Calculated properties

* CoCu2Al2 [R3m], -1% biaxial strain in the (0001) plane: PBE density of states within about 0.2 eV of the Fermi level 0.666 states/eV per atom, spin polarisation near the Fermi level -39.82 %, largest spin moment on one atom 1.020 μB, energy relative to the unstrained cell 2.034 meV/atom, mean in-plane stress, positive in tension -2.352 GPa
* hexagonal NbW2CN2 [#187], (0001)-plane biaxial strain: -2.4%, cell clamped out of plane: PBE+SOC density of states within about 0.2 eV of the Fermi level 0.267 states/eV per atom
* rhombohedral Zr6CN3 [#146], uniaxial ε_[0001] = +2.25%, ε⊥ = 0: r2SCAN density of states within about 0.2 eV of the Fermi level 0.607 states/eV per atom, energy relative to the unstrained cell 8.073 meV/atom, uniaxial stress, positive in tension 7.861 GPa
* hexagonal MoReS2Se2 [#187]: revTPSS density of states within about 0.2 eV of the Fermi level 0.397 states/eV per atom
* tetragonal Cd2TeS [#123]: TPSS density of states within about 0.2 eV of the Fermi level 0.178 states/eV per atom, mean Fermi velocity 5.092 10⁵ m/s
* trigonal CaZn2Sb2 [#164], at p = 6 GPa: PBEsol (remark: doubtful) density of states within about 0.2 eV of the Fermi level 0.046 states/eV per atom
* tetragonal NiCu [#129]: PBEsol density of states within about 0.2 eV of the Fermi level 1.103 states/eV per atom, mean Fermi velocity 2.552 10⁵ m/s, spin polarisation near the Fermi level -63.88 %, largest spin moment on one atom 0.501 μB
* B2 CoAl [Pm-3m]: LDA density of states within about 0.2 eV of the Fermi level 0.389 states/eV per atom
* trigonal Ag2CuAl [#156], at p = 2.5 GPa: LDA density of states within about 0.2 eV of the Fermi level 0.213 states/eV per atom, mean Fermi velocity 9.777 10⁵ m/s
* monoclinic Pt3IrSi4 [#6]: PBE density of states within about 0.2 eV of the Fermi level 0.246 states/eV per atom
* tetragonal SrSiN2 [#129]: PBEsol (remark: doubtful) density of states within about 0.2 eV of the Fermi level 0.079 states/eV per atom
* trigonal HfZrTiN3 [#156]: LDA density of states within about 0.2 eV of the Fermi level 0.351 states/eV per atom
* cubic BaTaO3 [#221], biaxial ε∥ = +2%, (111) plane: r2SCAN density of states within about 0.2 eV of the Fermi level 0.241 states/eV per atom, energy relative to the unstrained cell 10.07 meV/atom, mean in-plane stress, positive in tension 6.047 GPa
* rhombohedral Mg2Cu3Ag [#166]: LDA density of states within about 0.2 eV of the Fermi level 0.401 states/eV per atom
* hexagonal MgPb [#194]: PBE density of states within about 0.2 eV of the Fermi level 0.525 states/eV per atom, mean Fermi velocity 8.044 10⁵ m/s
* monoclinic SnHg3Se2Te2 [#12]: PBEsol density of states within about 0.2 eV of the Fermi level 0.239 states/eV per atom
* LiRuSc2 [Fm-3m]: LDA density of states within about 0.2 eV of the Fermi level 0.681 states/eV per atom, mean Fermi velocity 4.033 10⁵ m/s
* orthorhombic TaWNb2P4 [#38]: PBEsol density of states within about 0.2 eV of the Fermi level 0.318 states/eV per atom
* tetragonal InGaO2 [#99]: PBE+D3(BJ) density of states within about 0.2 eV of the Fermi level 0.426 states/eV per atom, mean Fermi velocity 2.882 10⁵ m/s
* TaV2N3 [P-6m2]: RPBE (remark: doubtful) density of states within about 0.2 eV of the Fermi level 0.123 states/eV per atom
* orthorhombic TaNi3Cu3Ga [#47], at p = 4 GPa: revTPSS density of states within about 0.2 eV of the Fermi level 0.914 states/eV per atom
* tetragonal CoPtNi6 [#123]: PBEsol density of states within about 0.2 eV of the Fermi level 1.434 states/eV per atom, spin polarisation near the Fermi level -70.88 %, largest spin moment on one atom 1.823 μB
* tetragonal Ti5CN4 [#87], biaxial ε∥ = +1.6%, (001) plane: PBE density of states within about 0.2 eV of the Fermi level 0.403 states/eV per atom, energy relative to the unstrained cell 8.489 meV/atom, mean in-plane stress, positive in tension 8.633 GPa
* rock-salt TbN: PBEsol (remark: doubtful) density of states within about 0.2 eV of the Fermi level 1.989 states/eV per atom, spin polarisation near the Fermi level -96.30 %
* monoclinic Ti3Ni3Al2 [#6], uniaxial [001] strain of -1%: WC density of states within about 0.2 eV of the Fermi level 0.877 states/eV per atom
* rhombohedral MnSnTe3 [#146]: PBEsol density of states within about 0.2 eV of the Fermi level 0.478 states/eV per atom, spin polarisation near the Fermi level 33.07 %, largest spin moment on one atom 3.703 μB
* rhombohedral Bi2RuAlO6 [#148]: PBEsol density of states within about 0.2 eV of the Fermi level 0.441 states/eV per atom, spin polarisation near the Fermi level -86.29 %, largest spin moment on one atom 0.718 μB
* WTiS2Se2 [P-6m2]: r2SCAN density of states within about 0.2 eV of the Fermi level 0.111 states/eV per atom
* Pt2Si [I4/mmm]: PBE density of states within about 0.2 eV of the Fermi level 0.262 states/eV per atom, mean Fermi velocity 10.14 10⁵ m/s
* hexagonal HfMoN2 [#187], at the lattice parameters of HfZrN2: LDA density of states within about 0.2 eV of the Fermi level 0.677 states/eV per atom
* Co3Ag [P-6m2]: WC density of states within about 0.2 eV of the Fermi level 0.972 states/eV per atom, mean Fermi velocity 2.857 10⁵ m/s, spin polarisation near the Fermi level -66.12 %, largest spin moment on one atom 1.622 μB
* tetragonal La2Ti2O5Te [#123]: PBE density of states within about 0.2 eV of the Fermi level 0.424 states/eV per atom